First-principles data

[TASK] NaLiZnO2 (space group P3m1), -3.6% uniaxial strain along [0001], other dimensions held: calculated band gap = 3.51 eV